Task: estimate the DFT (r2SCAN) result for P substituting for C (site 3 of 3) in Sn3Si4C3 (P1) (1 in 9).
Answer: substitution energy -0.81 eV

Q: What does hybrid DFT (HSE06) give for an O-for-S substitution (site 1 of 2) in monoclinic Cu2MgS3SeSi (Cm, no. 8) (substitution level 1/15)?
A: The substitution energy is -1.82 eV.

Task: estimate the PET-OMat-S (machine-learned potential) result for S substituting for N (site 2 of 2) in Mg3HfTi2N6 (C2/m) (1 in 18).
Answer: substitution energy 1.14 eV

Q: What does r²SCAN+rVV10 give for Bi substituting for Ir in Sc2Ir2O7 (Fd-3m) (1 in 8) (remark: doubtful: it includes the strain energy of another functional's geometry)?
A: The substitution energy is 0.05 eV.

Q: What does DFT (PBEsol) give for Ti substituting for In (next to 4 P) in In4AlP3Sb2 (I-4m2) (1 in 12) (remark: doubtful: it relaxed to a cell whose proportions differ from the given one's by over 8%)?
A: The substitution energy is 0.04 eV.

Q: What does r²SCAN+SOC give for a Tl-for-In substitution (next to 10 In and 2 Y) in cubic In7Y (Fm-3m, no. 225) (substitution level 1/28)?
A: The substitution energy is 0.18 eV.

Q: What does hybrid DFT (HSE06) give for an Au-for-Pd substitution (8-fold site) in hexagonal BaPd5 (P6/mmm, no. 191) (substitution level 1/30) (remark: doubtful: it includes the strain energy of another functional's geometry)?
A: The substitution energy is -0.39 eV.

Task: estimate the rVV10 result for Si substituting for Ge in GeS2 (P42/nmc) (1 in 8).
Answer: substitution energy -0.87 eV

Q: What does MS-PBEl give for As substituting for Ir (site 1 of 2) in TaIr (Pmma) (1 in 12) (remark: doubtful: it includes the strain energy of another functional's geometry)?
A: The substitution energy is 1.37 eV.

Task: estimate the PET-OMAD-S+D3(BJ) (machine-learned potential) result for an Y-for-Sb substitution in α-Sb2Te3 (substitution level 1/14).
Answer: substitution energy -2.78 eV

Task: estimate the PET-MAD-S 1.6 (machine-learned potential) result for a S-for-Se substitution (site 4 of 4) in triclinic Mo2RuSe4 (P-1, no. 2) (substitution level 1/16).
Answer: substitution energy -0.38 eV

Task: estimate the BEEF-vdW result for Cr substituting for W in Nb5WC3 (P3m1) (1 in 4) (remark: doubtful: it includes the strain energy of another functional's geometry).
Answer: substitution energy 0.43 eV